LDA run on ordered Cs0.75Rb0.25F in Pm-3m, #221 finished: harmonic average of the effective mass of holes over crystal directions = 1.500 mₑ, modulus of rigidity (Hill average) = 12.84 GPa, Young's modulus (Voigt–Reuss–Hill average) = 34.27 GPa, maximum phonon frequency at Γ (simulation cell) = 167.1 cm^-1, alloy formation enthalpy from the Fm-3m parent compounds CsF and RbF = 11.96 meV/atom, Poisson's ratio from the Hill-averaged bulk and shear moduli = 0.335
SCAN run on A15 Nb3Si in Pm-3n, #223 (remark: doubtful: it includes the strain energy of another functional's geometry) finished: formation enthalpy = -0.38 eV/atom
PBEsol run on InBN2 in P-4m2, #115 finished: volumetric mass density = 6.426 g/cm³, mean distance to the closest neighbouring atom = 1.777 angstrom, unit cell dimension a = 2.920 angstrom, lattice constant c = 4.657 angstrom, mean distance between the indium site and the 4 closest atoms = 2.114 angstrom
SCAN run on 3R-AgInO2, -0.5% biaxial strain in the (0001) plane (remark: doubtful) finished: harmonic average of the effective mass of holes over crystal directions = 0.876 mₑ
r2SCAN run on rock-salt LaS, +2% biaxial strain in the (001) plane, other dimensions held finished: near-Fermi-level density of states (DOS, window half-width ≈ 0.2 eV) = 0.592 states/eV per atom, average Fermi velocity = 6.803 10⁵ m/s, Drude ħω_p (rms average over x, y and z) = 5.616 eV, basal-plane Drude plasma energy ħω_p = 5.539 eV, c-axis Drude plasma frequency = 5.765 eV, ⟨ρλ⟩ (orientational average) = 11.69 10⁻¹⁶ Ω m²
PBEsol run on TiCd in P4/nmm, #129, +1% biaxial strain in the (001) plane finished: (ρλ)_ab = 13.55 10⁻¹⁶ Ω m², out-of-plane (c-axis) ρλ product = 19.36 10⁻¹⁶ Ω m², mean in-plane stress σ∥ (positive = tensile) = 1.516 GPa
r2SCAN run on TiWMoC2 in R3m finished: near-Fermi-level density of states (DOS, window half-width ≈ 0.2 eV) = 0.662 states/eV per atom, Drude ħω_p (rms average over x, y and z) = 3.940 eV, basal-plane Drude plasma energy ħω_p = 3.725 eV, c-axis Drude plasma frequency = 4.339 eV, ⟨ρλ⟩ (orientational average) = 10.35 10⁻¹⁶ Ω m², (ρλ)_ab = 11.75 10⁻¹⁶ Ω m²
PBEsol run on rock-salt TiC in Fm-3m, +1.6% biaxial strain in the (110) plane finished: room-temperature resistivity = 13.4 μΩ·cm [experiment: unstrained TiC (cubic, Fm-3m): resistivity = 52.5 μΩ cm]
PBEsol run on CuSn3 in P4/mmm, #123 finished: formation enthalpy = 0.06 eV/atom
EAM (force field) run on L10 AuCu in P4/mmm, +0.5% biaxial strain in the (001) plane (remark: without LO-TO splitting) finished: highest phonon wavenumber at q = 0 (without LO–TO splitting) = 197 cm^-1
PBEsol run on Hf2ZrC2N in I4mm, #107 (remark: without LO-TO splitting) finished: highest phonon wavenumber at q = 0 (without LO–TO splitting) = 617 cm^-1
PBEsol run on ordered Sc0.75Al0.25N in I4/mmm, #139, -0.5% biaxial strain in the (001) plane finished: atomic volume = 10.5 Å³/atom